When PbCdSn2Te4 (space group Imma) is calculated with HSE (remark: doubtful), the near-Fermi-level density of states (DOS, window half-width ≈ 0.4 eV) is 0.089 states/eV per atom.

When MgRhPdGa (space group F-43m) is calculated with LDA, the near-Fermi-level density of states (DOS, window half-width ≈ 0.4 eV) is 0.379 states/eV per atom.

When Ga substituting for Nb in Nb3Te (space group Pm-3n) (1 in 24) is calculated with HSE, the near-Fermi-level density of states (DOS, window half-width ≈ 0.4 eV) is 0.435 states/eV per atom.

We ran GAM on Ba4Ag3Al (space group Pmm2) and found that its near-Fermi-level density of states (DOS, window half-width ≈ 0.4 eV) is 0.918 states/eV per atom.

When ZrCuAl (space group P-6m2) is calculated with r²SCAN, the near-Fermi-level density of states (DOS, window half-width ≈ 0.4 eV) is 0.551 states/eV per atom.

We ran PBEsol+D3(BJ) on Al_S (3-fold site) in Sb2AsS2 (space group C2/m) (5% Al) and found that its near-Fermi-level density of states (DOS, window half-width ≈ 0.4 eV) is 0.146 states/eV per atom.

We ran LDA on PdSnSe4 (space group P21/c) and found that its near-Fermi-level density of states (DOS, window half-width ≈ 0.4 eV) is 0.439 states/eV per atom.

When Cu_Ni (12-fold site) in LaZrNi8B2 (space group P6/mmm) (1 in 24) is calculated with r²SCAN, the near-Fermi-level density of states (DOS, window half-width ≈ 0.4 eV) is 0.585 states/eV per atom.

We ran r²SCAN+SOC on neutral Vac_Zn (site 1 of 4) in Ca3LaZn8 (space group P3) (36-atom cell) and found that its near-Fermi-level density of states (DOS, window half-width ≈ 0.4 eV) is 0.485 states/eV per atom.

We ran optB86b-vdW on Ni_Cr in CuCr2O4 (space group Fd-3m) (25% Ni) and found that its near-Fermi-level density of states (DOS, window half-width ≈ 0.4 eV) is 0.588 states/eV per atom, its spin polarisation near the Fermi level is 87.70 %, its total spin moment per cell is 8 μB and its maximum local spin moment is 2.443 μB.

We ran HSE on W_Ag in CuAl2-type AgIn2 (1 in 8) and found that its near-Fermi-level density of states (DOS, window half-width ≈ 0.4 eV) is 0.433 states/eV per atom.

When Mg4RhAu (space group P2/m) is calculated with MVS, the near-Fermi-level density of states (DOS, window half-width ≈ 0.4 eV) is 0.376 states/eV per atom.

When Sn_Al in Ag2ZnAlTe4 (space group I-4) (1 in 4) is calculated with WC, the near-Fermi-level density of states (DOS, window half-width ≈ 0.4 eV) is 0.467 states/eV per atom.

When Y2Zn2In (space group P4/mbm) is calculated with r²SCAN+SOC, the near-Fermi-level density of states (DOS, window half-width ≈ 0.4 eV) is 0.665 states/eV per atom.

When Ca2Pt7CuP3 (space group I-4m2) is calculated with r²SCAN+SOC, the near-Fermi-level density of states (DOS, window half-width ≈ 0.4 eV) is 0.421 states/eV per atom.

We ran GGA-PBEsol on neutral W_As (next to 1 Mo and 3 W) in TaW2MoAs6 (space group Cm) (30-atom cell) and found that its near-Fermi-level density of states (DOS, window half-width ≈ 0.4 eV) is 0.452 states/eV per atom.

When AlB2-type PuB2 (space group P6/mmm) is calculated with GGA-PBEsol (remark: not the ground state), the near-Fermi-level density of states (DOS, window half-width ≈ 0.4 eV) is 1.566 states/eV per atom, the spin polarisation near the Fermi level is 65.82 % and the maximum local spin moment is 3.649 μB.

When neutral Vac_Hf in HfCu4Zn (space group F-43m) (24-atom cell) is calculated with GAM, the near-Fermi-level density of states (DOS, window half-width ≈ 0.4 eV) is 0.424 states/eV per atom.

We ran LDA on TaWGe2Si2 (space group P4/mmm) and found that its near-Fermi-level density of states (DOS, window half-width ≈ 0.4 eV) is 0.252 states/eV per atom.

When Ta3Nb4C3N4 (space group P3m1) is calculated with r²SCAN, the near-Fermi-level density of states (DOS, window half-width ≈ 0.4 eV) is 0.443 states/eV per atom.

When Ca4MgCo3S8 (space group Fmm2) is calculated with r²SCAN, the near-Fermi-level density of states (DOS, window half-width ≈ 0.4 eV) is 0.268 states/eV per atom, the spin polarisation near the Fermi level is -26.76 % and the maximum local spin moment is 2.270 μB.

When neutral Vac_La (13-fold site) in La3Rh2C2N3 (space group I4/mmm) (50-atom cell) is calculated with r²SCAN, the near-Fermi-level density of states (DOS, window half-width ≈ 0.4 eV) is 0.253 states/eV per atom.

We ran LDA on Fe substituting for Ni (site 2 of 3) in NiAl (space group P3m1) (16.7% Fe) and found that its near-Fermi-level density of states (DOS, window half-width ≈ 0.4 eV) is 0.656 states/eV per atom, its spin polarisation near the Fermi level is -13.76 %, its total spin moment per cell is 2.519 μB and its maximum local spin moment is 2.226 μB.

We ran r²SCAN+rVV10 on a neutral Ti-on-Nb antisite in HfNbTi3C5 (space group R3m) (40-atom cell) and found that its near-Fermi-level density of states (DOS, window half-width ≈ 0.4 eV) is 0.187 states/eV per atom.

When W substituting for As in Cu3AsS2Se2 (space group Fmm2) (1 in 4) is calculated with GGA-PBEsol, the near-Fermi-level density of states (DOS, window half-width ≈ 0.4 eV) is 0.294 states/eV per atom.

When Cu substituting for Pt in ZrPt2Ag (space group I4/mmm) (1 in 16) is calculated with GGA-PBEsol, the near-Fermi-level density of states (DOS, window half-width ≈ 0.4 eV) is 0.360 states/eV per atom.

We ran GGA-PBEsol on Cu substituting for Zn in TiAu3Zn2 (space group P4/mmm) (1 in 8) and found that its near-Fermi-level density of states (DOS, window half-width ≈ 0.4 eV) is 0.535 states/eV per atom, its spin polarisation near the Fermi level is 5.61 %, its total spin moment per cell is 3.278 μB and its maximum local spin moment is 0.653 μB.

We ran GGA-PBEsol on Sc_Ta in MgTa2Pd9 (space group P4/mmm) (1 in 8) (remark: doubtful) and found that its near-Fermi-level density of states (DOS, window half-width ≈ 0.4 eV) is 0.210 states/eV per atom.

We ran GGA-PBEsol on Cd_Ga in Mo2GaC MAX phase (space group P63/mmc) (1 in 8) and found that its near-Fermi-level density of states (DOS, window half-width ≈ 0.4 eV) is 0.572 states/eV per atom.

When MgYSc2Cu4 (space group R-3m) is calculated with BEEF-vdW, the near-Fermi-level density of states (DOS, window half-width ≈ 0.4 eV) is 0.711 states/eV per atom.

We ran optB88-vdW on Ti2TaNbC2 (space group P3m1) and found that its near-Fermi-level density of states (DOS, window half-width ≈ 0.4 eV) is 0.744 states/eV per atom.

When Y8CN3 (space group R-3m) is calculated with r²SCAN+SOC, the near-Fermi-level density of states (DOS, window half-width ≈ 0.4 eV) is 0.679 states/eV per atom.